First-principles data

- rutile TiO2 [P42/mnm], substitutional Ni on the Ti site, charge +1, spin 1/2, about C1 symmetry, nucleus: Ti with 6 O at 1.80 to 2.19 Å, 2.19 Å from the atom with the most spin: DD-PBE0 on HSE06 geometries (remark: hardly checked against measurements for such a metal; this charge is never the stable one; the ground state is unsure) isotropic ⁴⁷Ti hyperfine coupling a 2.29 MHz, axial ⁴⁷Ti hyperfine coupling b (A∥ = a + 2b) 0.12 MHz
- antiferrodistortive SrTiO3, substitutional Os on the Ti site, charge -1, spin 1/2, about C4h symmetry, nucleus: Ti with 6 O at 1.85 to 2.02 Å, 3.87 Å from the atom with the most spin, mean of 2 alike: r2SCAN on HSE06 geometries (remark: hardly checked against measurements for such a metal; some of the distortion may be the host's own; in a test radical the isotropic part was over 25% off the all-electron value) isotropic ⁴⁷Ti hyperfine coupling a 0.12 MHz, axial ⁴⁷Ti hyperfine coupling b (A∥ = a + 2b) 0.17 MHz
- wurtzite AlN [P63mc], Si on Al's site next to Ti on Al's site, charge -1, spin 3/2, about C1 symmetry, nucleus: Ti with 4 N at 2.07 to 2.24 Å, part of the defect and with the most spin: r2SCAN on HSE06 geometries (remark: transition-metal guests' couplings missed their lab check; much of the isotropic part may be the PAW potential's error; the orbital term is left out, and may be large; in a test radical the isotropic part was over 25% off the all-electron value) isotropic ⁴⁷Ti hyperfine coupling a -4.32 MHz
- monoclinic HfO2 [P21/c], substitutional Ti on the Hf site paired with substitutional Zr on the Hf site, charge +1, spin 1/2, about C1 symmetry, nucleus: Ti with 7 O at 1.88 to 2.24 Å, part of the defect, 2.06 Å from the atom with the most spin: r2SCAN on HSE06 geometries (remark: transition-metal guests' couplings missed their lab check; much of the isotropic part may be the PAW potential's error; the orbital term is left out, and may be large; in a test radical the isotropic part was over 25% off the all-electron value) isotropic ⁴⁷Ti hyperfine coupling a 5.16 MHz
- zircon-type HfSiO4, substitutional La on the Hf site paired with substitutional Ti on the Hf site, charge +1, spin 1, about C1 symmetry, nucleus: Ti with 7 O at 1.91 to 2.10 Å, part of the defect, 3.03 Å from the atom with the most spin: HSE06 (remark: transition-metal guests' couplings missed their lab check) isotropic ⁴⁷Ti hyperfine coupling a 0.15 MHz, axial ⁴⁷Ti hyperfine coupling b (A∥ = a + 2b) 0.02 MHz